Calculated properties

Crystal; System; Theory; Remark; Result
elementary step Mo((CH₃)₃CN)2(N(CH₃)₂)2(ads) → Mo((CH₃)₃CN)(N(CH₃)₂)2(ads) + (CH₃)₃CN(ads) on NH-precovered Mo(321) (9.0 NH nm⁻²); 1.67 nm² cell; RPBE//rev-vdW-DF2; "the barrier may be far too high, as the path may not begin at the reactant's lowest pose; the layer rearranges into a higher form than its reference, and a lower one may exist; the search may have missed a lower arrangement of the layer; DFT didn't follow the whole path"; transition-state energy referenced to the vapour-phase reactant 4.04 eV
reaction Ni(CH2CHCH2)(Cp)* → Ni(cyclo[CCHCHCHCH])(CH2CHCH2)* + H* on Si-terminated NiSi2(111) precovered with 5.2 CH2CHCH2 per nm²; 1.15 nm² cell; optB88-vdW//rev-vdW-DF2; "the same calculation in rev-vdW-DF2 missed its lab check on clean surfaces' barriers; the layer has a lower arrangement that the search missed; the saddle has no imaginary mode on a rigid slab; the surface itself rearranges; counts from the reactant's rearranged layer; the search may have missed a lower arrangement of the layer; a lower path may have been missed"; transition-state energy referenced to the vapour-phase reactant 1.85 eV
the reaction Co(Me-amd)2* → Co(Me-amd)* + Me-amd* on Co/Si-terminated CoSi(100) precovered with 2.6 N(CH3)2 per nm²; 1.56 nm² cell, Me-amd: N,N'-dimethylacetamidinate; RPBE//rev-vdW-DF2; "a lower path may have been missed; DFT didn't follow the whole path"; transition-state energy referenced to the vapour-phase reactant 1.01 eV
the reaction IrCp(CO)2* → Ir(cyclo[CCHCHCHCH])(CO)2* + H* on Ir(111) precovered with 5.0 O per nm²; 1.61 nm² cell; optB88-vdW//rev-vdW-DF2; the same calculation in rev-vdW-DF2 missed its lab check on clean surfaces' barriers; "transition-state energy referenced to the vapour-phase reactant -2.07 eV; difference in gas-referenced transition-state energy between the covered and clean surfaces (covered − clean) 0.58 eV"
*Ni(CH₂CHCH₂)₂ → *Ni(CH₂CHCH₂) + *CH₂CHCH₂ on NiAl(110) (Al/Ni-terminated, Ni precoverage 22.4 nm⁻²); 0.94 nm² cell; optB88-vdW//rev-vdW-DF2; "the same calculation in rev-vdW-DF2 missed its lab check on clean surfaces' barriers; the barrier may be too high, as the path starts above the reactants' lowest state; the saddle has no imaginary mode on a rigid slab; the surface itself rearranges; the layer rearranges into a higher form than its reference, and a lower one may exist; the saddle is mainly another motion than the bond's breaking"; transition-state energy referenced to the vapour-phase reactant -3.08 eV
reaction Ru(Me-amd)2(CO)2* → Ru(Me-amd)2(CO)* + CO* on Ru(0001) precovered with 3.8 NH per nm²; 1.59 nm² cell, Me-amd: N,N'-dimethylacetamidinate; RPBE//rev-vdW-DF2; -; transition-state energy referenced to the vapour-phase reactant 0.84 eV
reaction SiH3CH3* → SiH2CH3* + H* on Si-terminated IrSi(011) (axes b < a < c) precovered with 4.4 PF3 per nm²; 1.57 nm² cell; rev-vdW-DF2; "this method missed its lab check on clean surfaces' barriers; any barrier to entering the layer is left out"; transition-state energy referenced to the vapour-phase reactant -0.08 eV
CH₃CH(CH₃)OH(ad) → CH₃C(CH₃)OH(ad) + H(ad) on EtCp/Rh(111) (EtCp precoverage 1.9 × 10¹⁴ cm⁻²); 1.57 nm² cell; RPBE//rev-vdW-DF2; any barrier to entering the layer is left out; transition-state energy referenced to the vapour-phase reactant 0.99 eV
decomposition of adsorbed SiH₄ to adsorbed SiH₃ and adsorbed H on silicon-terminated C54 TiSi₂(111) with 15.4 preadsorbed fluorine atoms per square nanometer; 1.36 nm² cell; RPBE//rev-vdW-DF2; "the layer has a lower arrangement that the search missed; the surface itself rearranges; counts from the reactant's rearranged layer; may include a further rebuilding of the surface; the barrier may be too low, as DFT didn't follow the whole path"; transition-state energy referenced to the vapour-phase reactant 2.01 eV
Si₃H₈* scission to SiH₃SiHSiH₃* + H* on Si-terminated RhSi (011) (MnP structure type, axis convention b < a < c) precovered by 10.1 F nm⁻²; 1.58 nm² cell; RPBE//rev-vdW-DF2; "the layer has a lower arrangement that the search missed; the surface itself rearranges; counts from the reactant's rearranged layer; the top may be too high, as its layer is in a higher form than the reactant's; may include a further rebuilding of the surface; any barrier to entering the layer is left out; DFT didn't follow the whole path"; transition-state energy referenced to the vapour-phase reactant 0.82 eV
Cl loss from SiHCl₃* to give SiHCl₂* and Cl* on the Si-terminated (112) facet of tetragonal-phase MoSi₂ already carrying 14.5 F adatoms per nm²; 1.24 nm² cell; optB88-vdW//rev-vdW-DF2; "the same calculation in rev-vdW-DF2 missed its lab check on clean surfaces' barriers; the layer has a lower arrangement that the search missed; the surface itself rearranges; the layer rearranges into a higher form than its reference, and a lower one may exist; may include a further rebuilding of the surface"; "transition-state energy referenced to the vapour-phase reactant 2.58 eV; difference in gas-referenced transition-state energy between the covered and clean surfaces (covered − clean) 2.44 eV"
formation of SiH₂N(CH₃)₂* and H* from SiH₃N(CH₃)₂* on the Ni/Si-terminated NiSi(111) slab with Ni preadsorbed at an areal density of 7.8 nm⁻²; 1.16 nm² cell; RPBE//rev-vdW-DF2; -; transition-state energy referenced to the vapour-phase reactant -1.14 eV
TiBr₄* → TiBr₃* + Br* on Al₃Ti(110), Al-terminated, 7.1 CH₃ nm⁻² precoverage; 1.4 nm² cell; rev-vdW-DF2; "this method missed its lab check on clean surfaces' barriers; the layer has a lower arrangement that the search missed; the search may have missed a lower arrangement of the layer; the layer is metastable; getting through the layer probably has a higher barrier"; transition-state energy referenced to the vapour-phase reactant 0.73 eV
the reaction Cu(dmap)2* → Cu(CH3N(CH3)CH2C(CH3)O)(dmap)* + H* on Al-terminated θ-CuAl2(001) precovered with 2.7 C2H5 per nm²; 1.83 nm² cell, dmap: 1-dimethylamino-2-propoxide; r2SCAN+rVV10//rev-vdW-DF2; "the same calculation in rev-vdW-DF2 missed its lab check on clean surfaces' barriers; further bonds break past the saddle"; transition-state energy referenced to the vapour-phase reactant -3.17 eV
Co(CH₂CHCH₂)(CO)₃* → Co(CH₂CHCH)(CO)₃* + H* on CoSi₂(111), Si-terminated, 5.4 CH₃ nm⁻² precoverage; 1.49 nm² cell; rev-vdW-DF2; "this method missed its lab check on clean surfaces' barriers; the surface itself rearranges; any barrier to entering the layer is left out"; transition-state energy referenced to the vapour-phase reactant -0.32 eV
reaction Al(C2H5)3* → Al(C2H5)2* + C2H5* on Al/Sc-terminated Al3Sc(111) precovered with 2.5 (MeCp) per nm²; 2.03 nm² cell; r2SCAN+rVV10//rev-vdW-DF2; "the same calculation in rev-vdW-DF2 missed its lab check on clean surfaces' barriers; the layer rearranges into a higher form than its reference, and a lower one may exist; may include a further rebuilding of the surface; any barrier to entering the layer is left out"; transition-state energy referenced to the vapour-phase reactant 0.10 eV
the reaction Al(C2H5)3* → Al(C2H5)2* + C2H5* on Al/Ir-terminated IrAl(110) precovered with 9.8 F per nm²; 1.02 nm² cell; rev-vdW-DF2; "this method missed its lab check on clean surfaces' barriers; the layer has a lower arrangement that the search missed; the saddle has no imaginary mode on a rigid slab; the surface itself rearranges; the search may have missed a lower arrangement of the layer; may include a further rebuilding of the surface; any barrier to entering the layer is left out"; transition-state energy referenced to the vapour-phase reactant -2.33 eV
the reaction WOF4* → WF4* + O* on Si-terminated tetragonal WSi2(112) precovered with 5.6 I per nm²; 1.24 nm² cell; rev-vdW-DF2; "this method missed its lab check on clean surfaces' barriers; the layer has a lower arrangement that the search missed; the surface itself rearranges; the layer rearranges into a higher form than its reference, and a lower one may exist; may include a further rebuilding of the surface; DFT didn't follow the whole path"; transition-state energy referenced to the vapour-phase reactant 2.06 eV
the reaction Si2Cl6* → SiCl2SiCl3* + Cl* on Si-terminated PtSi(011) (axes b < a < c) precovered with 5.7 Cl per nm²; 1.58 nm² cell; RPBE//rev-vdW-DF2; "the surface itself rearranges; DFT didn't follow the whole path"; transition-state energy referenced to the vapour-phase reactant 3.66 eV
dissociation of adsorbed SiHCl₃ into adsorbed SiCl₃ and H on the C-covered, Si-terminated Mo₃Si(110) surface (8.9 C nm⁻²); 1.35 nm² cell; RPBE//rev-vdW-DF2; "the surface itself rearranges; may include a further rebuilding of the surface; any barrier to entering the layer is left out"; transition-state energy referenced to the vapour-phase reactant 0.97 eV